Calculated properties

According to r2SCAN+rVV10, CdIn2GeN4 (001) (I-42m, no. 121) (remark: may be polar) has a surface energy of 1.7 J/m². At the r2SCAN level, ScHfRe3Al (0001) (P-3m1, no. 164) shows a work function of 3.6 eV. At the r2SCAN+U level, Cr2MoO6 (P-421m, no. 113) shows a shear modulus of 118 GPa and a Young's modulus of 304 GPa. At the r2SCAN level, La7GaN4 (P4/mmm, no. 123) shows a shear modulus of 46 GPa and a Young's modulus of 116 GPa. At the r2SCAN level, MoSi62N (R3m, no. 160) shows a shear modulus of 65 GPa and a Young's modulus of 159 GPa. According to r2SCAN, BaSr2(O2)3 (P-1) has a magnetic moment of 0.0 μB per atom. According to r2SCAN, Y3Sc2Pt3 (P63/mcm, no. 193) has a volume of 22 Å³ per atom. At the HSE06 level, TlY2BiO7 (C2221, no. 20) shows a calculated band gap of 1.8 eV.